Calculated properties

Crystal & Symmetry & System & Functional & Remark & Substitution energy E_sub [eV] \\
\hline
V6RhSi & Pm-3 & As substituting for Si, 1 in 4 & MS0 & doubtful: it includes the strain energy of another functional's geometry & -0.14 \\